Formula	System	Theory	Remark	Result
gas-phase dissociative ionization e⁻ + Ti(vinyl)Cl3 → Ti(vinyl)Cl2⁺ + Cl + 2 e⁻	-	ωB97M-V//ωB97X-D3(BJ)	not checked against measurements	minimum energy thermochemically required for the reaction at 0 K 11.82 eV
aqueous conversion of [PbF2(OH)]⁻ (trigonal pyramidal, singlet) to [PbF2(OH)(H2O)]⁻ (seesaw, singlet)	balanced by liquid water	ωB97M-V/SMD//B3LYP-D4 with 12 explicit outer waters and a learned potential's vibrations	not checked against measurements; unsure by about 10 kJ/mol	standard Gibbs energy change at 25 °C 25.0 kJ/mol
hydroxylated (1̄11) surface of monoclinic ZrO₂ with 4.5 bridging OH groups per nm²	surface O atom (bonded to 3 Zr, and to Zr of the adsorbate; 0.9 Å below the adsorbate-free surface's top heavy atom) beside the adsorbed product of the step O-H* + Zr(NMe2)4 → O-Zr(NMe2)3* + HNMe2, coverage 0.75 per nm²	r2SCAN on r2SCAN+rVV10 geometries	the product may have lower forms	initial-state Bader charge of O (no core hole) -1.37 e; Bader charge on O in the core-hole state, including the charge of the hole -0.85 e
amorphous In-Ga-Zn-O (In:Ga:Zn = 2:1:3)	Ga atom (neighbours O at 1.86, 1.89, 1.89 and 1.93 Å; H at 1.82 Å; nearest metal Zn at 2.87 Å; 1.82 Å from the defect) at an O vacancy holding two H (charge +2; as one H on metal and a hydroxyl; the missing O was bonded to 1 In and 3 Zn; nearest metals Zn at 1.7 Å, Zn at 2.2 Å, Zn at 2.2 Å, In at 2.5 Å and Zn at 3.0 Å)	HSE06 ΔSCF on r2SCAN geometries	not checked against measurements; a learned potential made the glass; without the cell's charged background, about 0.2 eV higher per unit of positive charge	Ga 2p core-level binding energy shift relative to the Ga average in the defect-free film -0.05 eV
amorphous Al2O3 with 7.2 OH per nm²	Mo(C6H6)2 adsorbed on a full inhibitor layer of acetic acid (bound by AcOH + OH* → C2H3O2* + H2O; 5.4 per nm²), less one molecule per cell,, 1.11 nm² cell	r2SCAN+rVV10	not checked against measurements; a structure isn't fully relaxed; one patch of a glass that a learned potential made; the reference layer relaxed to a lower form; the slab has a lower form	molecular adsorption energy, E(surface + molecule) − E(surface) − E(molecule) -0.78 eV
zircon (ZrSiO₄)	Si vacancy, charge -4, atom: O with 2 Zr at 1.90 to 2.01 Å, 1.8 Å from the defect	HSE06 ΔSCF on r2SCAN geometries	such values missed their lab check	O 1s core-electron binding energy shift (ΔCEBE) relative to the pristine lattice -3.37 eV
bare CoSi2(111), ending in a Si-Co-Si trilayer	C atom (bonded to 3 H and C) of intact adsorbed EtSH, coverage 0.91 per nm²	r2SCAN on r2SCAN+rVV10 geometries	the hole is probably overscreened in this small cell; a charge-transfer final state, so the main line may lie higher	Bader charge on C in the core-hole state, including the charge of the hole -1.08 e; extra electrons in the adsorbate's Bader volumes with the core hole relative to the ground state (overestimate of charge transfer) 0.43
[Se(OH)₃]⁺(aq) = [SeO(OH)₂](aq) + H⁺(aq)	-	ωB97M-V/SMD//B3LYP-D4 with 12 explicit outer waters	this method missed its lab check; the method's mean absolute error on like measurements is 1.6 log units	pK_a at 25 °C -2.2; standard Gibbs free energy of reaction at 25 °C -12.3 kJ/mol
otherwise H-covered 4H-SiC(0001) with bilayer steps	reaction SiHCl3(g) → SiCl3* + H* (dissociative adsorption; SiCl3 goes to the Si atom and H to the C atom) at an atom of a step's edge and a top atom bonded to it (bare C and bare Si), 2.62 nm² cell	RPBE//r2SCAN+rVV10	not checked against measurements	E_ads of the unreacted molecule (negative = bound) 0.17 eV; reaction energy ΔE, separated reactants → product -2.02 eV
InGaZnO₄ (amorphous, quench rate = 3 K/ps)	O atom (bonded to 1 In, 1 Ga and 2 Zn; 2.91 Å from the defect) at an O vacancy holding one H (charge +1; as H on metal; the missing O was bonded to 1 In, 1 Ga and 2 Zn; nearest metals Zn at 1.8 Å, In at 2.2 Å, Zn at 2.3 Å, Zn at 3.0 Å and Ga at 3.1 Å)	HSE06 on r2SCAN geometries	such values missed their lab check; a learned potential made the glass	¹⁷O quadrupolar coupling constant C_Q -1.61 MHz
wurtzite GaN with Lu on 41.7% of the cation sites	stress-free, one quasi-random Ga28Lu20N48 cell	r²SCAN	not checked against measurements	static relative permittivity εr normal to c at constant strain 10.69; clamped static relative permittivity along the c axis 13.12
SiGe (F-43m) with Sb on 6.25% of the Si sites (1.5×10²¹ cm⁻³)	ordered alloy, periodic array of neutral dopants, at the undoped r2SCAN lattice, no spin-orbit coupling	LAK on r2SCAN geometries	not checked against measurements	number of free electrons donated by each dopant atom 1
(111)-oriented silicon in which every top surface atom carries one H atom	etch step (*Si)GeH(OH)2 → *Si(OH) + GeH(OH)(g) (GeH(OH) leaving), 1.15 nm² cell	r2SCAN+rVV10	-	Si-O distance at the transition state (a bond that the reaction forms) 2.04 Å; germanium–oxygen separation in the transition state for the bond that breaks 1.95 Å; germanium–silicon separation in the transition state for the bond that breaks 2.45 Å
the reaction AlI* → Al* + I* on Al/Ni-terminated NiAl(110) precovered with 3.2 I per nm²	0.94 nm² cell	optB88-vdW//rev-vdW-DF2	the same calculation in rev-vdW-DF2 missed its lab check on clean surfaces' barriers; the barrier may be too high, as the path starts above the reactants' lowest state; any barrier to entering the layer is left out; an earlier saddle may be higher	apparent activation energy relative to the gas-phase reactant -1.29 eV
[Zn(C₄H₄O₅)(H₂O)₅](aq)	octahedral, singlet, ligand bound by 1 carboxyl O, protonated at alcohol O; ligand, in any protonation state: L-malate	B3LYP-D4/C-PCM with no outer waters	-	O–H distance for the bond involving the most positive hydrogen atom 0.971 Å; zero-point vibrational energy 552.6 kJ/mol; number of atoms coordinated to Zn 6
wurtzite AlN with La on 16.7% of the cation sites	(0001) film at -2% biaxial strain, one quasi-random Al40La8N48 cell	r2SCAN+rVV10	-	mean Bader charge on Al atoms 2.49 e; mean Bader charge on La atoms 1.79 e; mean Bader charge on N atoms -2.37 e